formula & theory & remark & DOS near E$_{F}$ (about ±0.4 eV) [states/eV per atom] \\
\hline
eta-Nb$_{3}$Cr$_{3}$C & AM05 & doubtful: the average over energy may be far from the value at the Fermi level itself, and can even change the other way & 0.832 \\